Simulation summary

Crystal, Symmetry, System, Functional, Remark, Result
Ba₃SrBi₂O, "Immm, No. 71", -, PBEsol+D3, -, K0 40 GPa
Na₂AsPS₄, "P1, No. 1", [001] axis strained uniaxially by -1%, HSE06, -, "computed direct gap Eg,dir 2.381 eV"
Hg₂SiGeP₄, "I4̄, No. 82", -, GGA-PBEsol, doubtful, εs 19.3
Be₂CdZn₂Se₅, "R3m, No. 160", -, HSE06, -, electron effective mass 0.17 m₀
PtCdAg₂, "P4mm, No. 99", -, r²SCAN, -, formation energy per atom -0.13 eV per atom
Pb₄Br₄I₃Cl, "Cm, No. 8", -, r2SCAN+rVV10, -, volume 38.1 A^3/atom
Al₂CrN₃, "C2/m, No. 12", -, HSE06, -, formation energy per atom -1.16 eV per atom
LuSbI₆, "C2, No. 5", -1% (001) biaxial strain, r2SCAN+D3(BJ), -, minimum optical phonon frequency ω_min at the Γ point (imaginary modes negative) 37.41 cm^-1
Y4InZn, P4/mmm, -, HSE06, without LO-TO splitting, highest phonon wavenumber at q = 0 (without LO–TO splitting) 144 cm^-1
V₅Ge, "Cmmm, No. 65", 5 GPa, HSE06, -, computed bandgap 0.00 eV
YBi3O4Se2, Amm2, -, r²SCAN, without LO-TO splitting, highest phonon wavenumber at q = 0 (without LO–TO splitting) 523 cm^-1
WMoSiGe3, Cm, -, optB88-vdW, doubtful: it includes the strain energy of another functional's geometry, formation energy per atom 0.07 eV per atom
NbRhSb, "F4̄3m, No. 216", -, GGA-PBEsol, -, magnetic moment per atom 0.22 μ_B/atom
TaMo, "Cmmm, No. 65", -, GGA-PBEsol, -, DOS near EF (about ±0.2 eV) 0.691 states/eV per atom; ⟨vF⟩ 6.854 10⁵ m/s; VRH shear modulus G 85.55 GPa; Hill-averaged Young's modulus 229.9 GPa; Poisson's ratio from the Hill-averaged bulk and shear moduli 0.344; polycrystalline longitudinal elastic wave velocity vl 5.057 km s⁻¹
Au₂AgNiIn₂, "C2, No. 5", +2% (010) biaxial strain, GGA-PBEsol, without LO-TO splitting, highest phonon wavenumber at q = 0 (without LO–TO splitting) 219 cm^-1
AgAuSn₄, "P4/mmm, No. 123", -, GGA-PBEsol, -, formation energy per atom -0.07 eV per atom
NbCu, P4/mmm, -, LDA, -, DOS near EF (about ±0.2 eV) 0.890 states/eV per atom; ⟨vF⟩ 5.009 10⁵ m/s
Sc₂ZrMg, "Pmm2, No. 25", -, PET-OMat-S (machine-learned potential), -, minimum optical phonon frequency ω_min at the Γ point (imaginary modes negative) 79.91 cm^-1
Tl₂HfCl₂Br₄, "C2/m, No. 12", -, r²SCAN, -, mean clamped-ion dielectric constant 3.945; static refractive index n(0) averaged over directions 1.986
Rb₂AuH₅, "I4mm, No. 107", -, WC, without LO-TO splitting, highest phonon wavenumber at q = 0 (without LO–TO splitting) 2049 cm^-1
CdMnTe₂, "Pmm2, No. 25", -, optB88-vdW+U, not the ground state, magnetic moment per atom 1.25 μ_B/atom
SrSb₂Sc₂O₇, "R32, No. 155", -, r²SCAN, -, volume 18.5 A^3/atom
PdNi₂Ga, "P4/mmm, No. 123", -, MACE-MPA-0 (machine-learned potential), -, C44 93.94 GPa; Poisson's ratio from the Hill-averaged bulk and shear moduli 0.313; polycrystalline longitudinal elastic wave velocity vl 5.184 km s⁻¹; polycrystalline shear wave velocity 2.706 km s⁻¹; Debye temperature from elastic constants 385.9 K
Ba2TiMnSe6, P-3m1, -, HSE06, not the ground state, volume 26.1 A^3/atom